Computed values

Compound, Symmetry, System, Functional, Remark, Result
Pd2Ni2SiGe3, Pm, +1% biaxial strain in the (001) plane, r2SCAN, -, density of states within about 0.2 eV of the Fermi level 0.295 states/eV per atom
HfWB, P3m1, on the lattice of HfWC, PBEsol, -, density of states within about 0.2 eV of the Fermi level 0.692 states/eV per atom; mean Fermi velocity 3.676 10⁵ m/s; shear modulus (Hill average) 62.93 GPa; Young's modulus (Hill average) 173.8 GPa; elastic constant C11 436.2 GPa; elastic constant C12 129.2 GPa
SrAl4, I4/mmm, +3% biaxial strain in the (110) plane, PET-MAD-S 1.6 (machine-learned potential), -, volume 23 Å³ per atom
L12 Ni3Pt, Pm-3m, -, vdW-DF-cx, doubtful: it includes the strain energy of another functional's geometry, energy of formation -0.1 eV per atom
ordered Mg0.5Zn0.5O, P-4m2, -, r2SCAN, -, volume 12 Å³ per atom
Be2Zn3S3Se2, R3m, -, PBEsol, -, lowest optical phonon at the zone centre (negative if imaginary) 47.95 cm⁻¹
Ca2In2O5, Pmm2, -, SevenNet-l3i5 (machine-learned potential), -, volume 16 Å³ per atom
Hf3Nb5C2N6, Amm2, -1% biaxial strain in the (001) plane, PBE, -, "density of states within about 0.4 eV of the Fermi level 0.344 states/eV per atom; energy relative to the unstrained cell 3.939 meV/atom; mean in-plane stress, positive in tension -5.590 GPa"